Formula & Space group & System & Functional & Pb–N nearest-neighbour bond length for charge +1 [angstrom] & Displacement of Pb from the lattice site in charge state +1 [angstrom] & Pb–N nearest-neighbour bond length for charge 0 [angstrom] & Displacement of Pb from the lattice site in charge state 0 [angstrom] & Pb–N nearest-neighbour bond length for charge -1 [angstrom] & Displacement of Pb from the lattice site in charge state -1 [angstrom] \\
\hline
Al$_7$BN$_8$ & Cm, No. 8 & substitutional lead on the boron site (Pb$_{B}$), atomically ordered alloy & r2SCAN meta-GGA & 2.14 & 0.08 & 2.23 & 0.09 & 2.32 & 0.11 \\